| formula | symmetry | theory | remark | undoped Seebeck coefficient with scattering by density of states (900 K) [μV/K] |
|---|---|---|---|---|
| Pb2O3 | P21/c | r²SCAN+SOC | The undoped crystal's own electrons and holes change the coefficient by 10 μV/K or more up to 10¹⁸ per cm³ at 900 K, and the second set's often at heavier doping and lower temperature too. Those values hang on the gap, and on giving electrons and holes the same relaxation time. r2SCAN usually makes a gap too narrow. HSE06 gives these bands a gap of 1.97 eV | -665 |